Simulation summary

| Compound | Case | Method | Remark | Result |
|---|---|---|---|---|
| low-density a-InGaZnO4 (ρ = 4.75 g/cm³) | O atom (bonded to 1 In, 1 Ga and 1 Zn; 3.81 Å from the defect) at interstitial H (charge -1; as a hydroxyl; nearest metals Ga at 2.4 Å, Zn at 2.7 Å, In at 2.7 Å, In at 2.9 Å and Ga at 2.9 Å) | HSE06 on r2SCAN geometries | such values missed their lab check; a learned potential made the glass; it may ionize in a larger cell; metals trap two of the electrons, and in HSE06 such forms are almost never as stable as charge +1 | ¹⁷O C_Q 5.38 MHz |
| gas-phase dissociation VCl3(NMe2) → VCl2(NMe2) + Cl | - | ωB97M-V//ωB97X-D3(BJ) | not checked against measurements | bond cleavage energy at 0 K 3.28 eV |